{"formula": "In₅GaS₆", "case": "2D slab, on the lattice of In5GaSe6", "xc": "DFT (r2SCAN)", "remark": "doubtful", "electron affinity [eV]": 4.9}